First-principles data

At the r2SCAN level, SrPoB$_2$O$_6$ [R-3] shows an electron effective mass of 1.10 electron masses.

According to r2SCAN, PtCa$_6$O$_8$ [Fm-3m] has an electron effective mass of 0.83 electron masses.

At the r2SCAN level, Ca$_3$As$_2$O$_8$ [R-3m] shows an electron effective mass of 0.46 electron masses.

According to r2SCAN+rVV10, C14H10AgN5O3S2 [P2/c] has an electron effective mass of 6.10 electron masses.

According to r2SCAN, Sn$_3$P$_2$O$_8$ [C2/c] has an electron effective mass of 0.76 electron masses.

At the r2SCAN level, AgLaOS [P4/nmm] shows an electron effective mass of 0.41 electron masses.

At the r2SCAN level, MoSb$_2$O$_6$ [P-1] shows an electron effective mass of 1.40 electron masses.

At the r2SCAN+rVV10 level, C$_{12}$H$_{13}$N$_5$O$_2$ [P-1] shows an electron effective mass of 5.30 electron masses.

According to r2SCAN+rVV10, CdBiSe$_2$Cl [C2/m] has an electron effective mass of 0.29 electron masses.

At the r2SCAN level, SrBe3O4 [P-62c] shows an electron effective mass of 0.52 electron masses.

At the r2SCAN level, Ga$_2$Ca$_2$O$_5$ [Ima2] shows an electron effective mass of 0.34 electron masses.

According to r2SCAN, BaZnBO$_3$F [P-6] has an electron effective mass of 0.51 electron masses.